* intermediate minimum on the potential energy surface for the gas-phase ligand exchange WO(CH3)3F + Al(CH3)3 → WO(CH3)4 + Al(CH3)2F, singlet, with both the reactant and the product bonds: PW6B95-D3(BJ)//ωB97X-D3(BJ) (ωB97X-V for some structures) (remark: not checked against measurements) enthalpy at 298 K relative to the separated reactants -85.1 kJ/mol
* the reactant complex of the gas-phase abstraction Hf(N(CH3)2)4 + CH3 → Hf(CH3NCH2)(N(CH3)2)3 + CH4, doublet: ωB97M-V//ωB97X-D3(BJ) (remark: not checked against measurements) enthalpy at 298 K relative to the separated reactants -9.4 kJ/mol
* the reactant complex of the gas-phase ligand exchange MoO2I2 + Al(N(CH3)2)3 → MoO2(N(CH3)2)I + Al(N(CH3)2)2I, singlet: PW6B95-D3(BJ)//ωB97X-D3(BJ) (remark: not checked against measurements) enthalpy at 298 K relative to the separated reactants -126.8 kJ/mol
* intermediate of the gas-phase ligand exchange Ti(N(CH3)2)2Cl2 + Al(CH3)3 → Ti(N(CH3)2)2(CH3)Cl + Al(CH3)2Cl, singlet, with both the reactant and the product bonds: PW6B95-D3(BJ)//ωB97X-D3(BJ) (remark: not checked against measurements) enthalpy at 298 K relative to the separated reactants -33.5 kJ/mol
* reactant complex of the gas-phase abstraction Ru(cod)(CO)3 + NH2 → Ru(cyclo[CH2CH2CHCHCH2CHCHCH])(CO)3 + NH3, doublet; cod: 1,5-cyclooctadiene: ωB97M-V//ωB97X-D3(BJ) (remark: not checked against measurements) enthalpy at 298 K relative to the separated reactants -11.1 kJ/mol
* product complex (PC) for WBr4F + HF → WBr3F2 + HBr (protolysis, gas phase), 2S+1 = 2: r²SCAN-D4//ωB97X-D3(BJ) (remark: not checked against measurements; strong spin-orbit coupling is left out) enthalpy at 298 K relative to the separated reactants -56.0 kJ/mol
* gas-phase adduct of RuF5 with HCOOH preceding protonolysis to Ru(HCOO)F4 and HF, on the quartet potential energy surface: r²SCAN-D4//ωB97X-D3(BJ) (remark: not checked against measurements) enthalpy at 298 K relative to the separated reactants -175.1 kJ/mol
* intermediate of the gas-phase silylation Ir(cod)Cp + SiH4 → Ir(SiH3)(cod) + CpH, singlet, whose only reacting bonds are the old Ir-C and the new Ir-Si; cod: 1,5-cyclooctadiene: r²SCAN-D4//ωB97X-D3(BJ) (remark: not checked against measurements) enthalpy at 298 K relative to the separated reactants 26.5 kJ/mol
* gas-phase adduct of ZrCl4 with CH3CH2OH preceding protonolysis to Zr(CH3CH2O)Cl3 and HCl, spin-zero state: r²SCAN-D4//ωB97X-D3(BJ) (remark: not checked against measurements) enthalpy at 298 K relative to the separated reactants -78.2 kJ/mol
* the product complex of the gas-phase abstraction Ru(chd)(CO)3 + O → Ru(cyclo[CH2CHCHCHCHCH])(CO)3 + OH, triplet; chd: 1,3-cyclohexadiene: ωB97M-V//ωB97X-D3(BJ) (ωB97X-V for some structures) (remark: not checked against measurements) enthalpy at 298 K relative to the separated reactants -227.7 kJ/mol
* reactant complex of the gas-phase abstraction Ru(CH2CHCH2)2(cod) + CH3 → Ru(cyclo[CH2CH2CHCHCH2CHCHCH])(CH2CHCH2)2 + CH4, doublet; cod: 1,5-cyclooctadiene: PW6B95-D3(BJ)//ωB97X-D3(BJ) (remark: not checked against measurements) enthalpy at 298 K relative to the separated reactants -3.8 kJ/mol
* intermediate of the gas-phase ligand exchange Cu(P(CH3)3)Cp + AlCl3 → Cu(P(CH3)3)Cl + AlCpCl2, singlet, with both the reactant and the product bonds: r²SCAN-D4//ωB97X-D3(BJ) (remark: not checked against measurements) enthalpy at 298 K relative to the separated reactants -131.8 kJ/mol
* reactant complex (RC) for the ligand-exchange reaction ScHBr2 + SiH4 → ScH2Br + SiH3Br in the gas phase, spin-zero state: PW6B95-D3(BJ)//ωB97X-D3(BJ) (remark: not checked against measurements) enthalpy at 298 K relative to the separated reactants -40.5 kJ/mol
* reactant complex of the gas-phase ligand exchange PtH2(CH3)Cp + AlH3 → PtH3Cp + AlH2(CH3), spin-zero state: PW6B95-D3(BJ)//ωB97X-D3(BJ) (remark: not checked against measurements) enthalpy at 298 K relative to the separated reactants -56.7 kJ/mol